Calculated properties

Q: What does r²SCAN on HSE06 geometries give for the carbon–gallium complex (C<sub>O</sub>–Ga<sub>Al</sub>) in corundum (Al<sub>2</sub>O<sub>3</sub>) (charge 0, spin 1, about C1 symmetry, nucleus: O with 4 Al at 1.86 to 2.06 Å, 2.6 Å from the atom with the most spin) (remark: in a test radical the isotropic part was over 25% off the all-electron value)?
A: The isotropic ¹⁷O hyperfine coupling a is -17.2 MHz and the axial ¹⁷O hyperfine coupling b (A∥ = a + 2b) is -5.50 MHz.

Q: What does LAK on r²SCAN geometries give for an H atom (neighbours Zn at 1.75 Å (which has 3 O), In at 2.20 Å (4 O); nearest O at 2.38 and 2.74 Å) at interstitial H (charge 0; as H on metal; nearest metals Zn at 1.8 Å, In at 2.2 Å, In at 2.8 Å, In at 3.0 Å and Zn at 3.1 Å) in a-InZnO (In:Zn = 5:1) (remark: a learned potential made the glass; the structure isn't a minimum in HSE06; this form is never the stable one in HSE06)?
A: The isotropic ¹H hyperfine coupling is 706 MHz, the principal ¹H hyperfine value (smallest in size) is 705 MHz, the principal ¹H hyperfine value (middle in size) is 706 MHz and the principal ¹H hyperfine value (largest in size) is 707 MHz.

Q: What does transition-state theory on r²SCAN+rVV10 give for the etch step (*Si)Si(OH)3 + H2O(g) → *SiH + Si(OH)4(g) (H2O breaking the last Si-Si back bond; once the site has reacted with 2 H2O) on H-covered Si(110) with one adatom bound to each topmost Si (cell area 1.25 nm²) (remark: this method missed its lab check on barriers)?
A: The log10 of the rate of crossing the barrier in s⁻¹ (from the gas at 1 Torr, per free site, 25 °C) is -10.4, the log10 of the rate of crossing the barrier in s⁻¹ (from the gas at 1 Torr, per free site, 250 °C) is -5.3, the log10 of the rate of crossing the barrier in s⁻¹ (from the gas at 1 Torr, per free site, 600 °C) is -2.5, the log10 of the rate constant of crossing the barrier in s⁻¹ (from the adsorbed state, 25 °C) is -7.5, the log10 of the rate constant of crossing the barrier in s⁻¹ (from the adsorbed state, 250 °C) is 0.7 and the log10 of the rate constant of crossing the barrier in s⁻¹ (from the adsorbed state, 600 °C) is 5.0.

Q: What does PBEsol ΔSCF on HSE06 geometries give for an O atom (bonded to 3 Si at 1.79 to 1.84 Å; 0.3 Å from the defect's centre; 1.0 Å into the 4H-SiC from the interface) at a C vacancy (charge +2; 0.8 Å into the 4H-SiC from the interface) in a stack of SiO2 on 4H-SiC(11-20) (remark: atoms' shifts narrowly missed their lab check; one small model of the interface; atoms move off their sites)?
A: The core-level O 1s binding-energy shift (relative to the same atom without the defect) is 2.44 eV, the initial-state part of the O 1s shift (relative to the same atom without the defect) is 2.66 eV and the final-state (screening) part of the O 1s shift (relative to the same atom without the defect) is -0.22 eV.

Task: estimate the r²SCAN on HSE06 geometries result for the carbon–hydrogen complex (C<sub>B</sub>–H<sub>i</sub>) in zinc-blende BN (charge +1, spin 1/2, about C3v symmetry, nucleus: B with 4 N at 1.53 to 1.57 Å, 2.3 Å from the atom with the most spin, mean of 3 alike).
Answer: quadrupole coupling eQVzz/h of ¹¹B 0.63 MHz and net spin on the atom (in its Voronoi cell) 0.020 electrons

Task: estimate the finite-field PBEsol result for those unreacted O-H bonds that were held in place (3 per cell) around the step O-H* + MoCl5 → O-MoCl4* + HCl on Q³ α-cristobalite SiO<sub>2</sub>(101) surface (4.9 SiOH nm⁻²) (1.6 nm² surface cell) (remark: not checked against measurements; the product may have lower forms; each bond is taken as a local mode).
Answer: summed infrared intensity of their stretches (after the step, field normal to the surface) 30 km/mol

Task: estimate the r²SCAN result for cobalt at the titanium position in anatase O<sub>2</sub>Ti (spin state with total moment 3 μB for defect charge 0 and 4 μB for defect charge -1, metastable form of the defect at charge 0) (remark: the same atoms are lower as another defect; a lower electronic state was found; the carrier changes its orbital on the way; the host also self-traps holes; from an extrapolated curve; such barriers missed their lab check, and real ones can be far lower).
Answer: classical capture barrier from the configuration-coordinate curves (hole capture at charge -1) 0.00 eV

Q: What does HSE06 on r²SCAN geometries give for a Zn atom (bonded to 4 O; 3.72 Å from the defect) (the lower in coupling of 2 such) at an O vacancy (charge +2; the missing O was bonded to 2 In and 2 Zn; nearest metals In at 2.3 Å, In at 2.6 Å, Zn at 2.7 Å, Zn at 3.0 Å and Zn at 3.1 Å) in amorphous 2:1:3 indium-gallium-zinc oxide (remark: such values missed their lab check; a learned potential made the glass)?
A: The quadrupole coupling C_Q of ⁶⁷Zn is -24.5 MHz.